DFT results

## W4S3Se5 (space group P3m1, #156)
r²SCAN results
calculated band gap: 0.8 eV